Computed values

PBE0-D3(BJ) run on gaseous CuF finished: center-to-ligand Cu-F distance = 1.743 angstrom, intrinsic atomic orbital charge of the central Cu atom = 0.72 e, Bader atomic charge at the Cu centre = 0.69 e